aminated m-HfO2(001) with 3.8 bridging NH2/nm² and 3.8 bridging OH/nm², reaction O-H* + SiMe3(NMe2) → O-SiMe3* + HNMe2 (SiMe3(NMe2) = (dimethylamino)trimethylsilane), A = 1.06 nm², P = 10 Pa | transition-state theory on rev-vdW-DF2//r²SCAN+rVV10 (remark: this method missed its lab check on sticking probabilities; a lower path may exist; the slab has a lower form; with estimated vibrations) | log10 of the net rate per site in s⁻¹, ignoring competing reactions (150 °C) -20.8 | log10 of the net rate per site in s⁻¹, ignoring competing reactions (250 °C) -17.3 | log10 of the net rate per site in s⁻¹, ignoring competing reactions (350 °C) -14.9 | log10 of the net rate per site in s⁻¹, ignoring competing reactions (450 °C) -13.2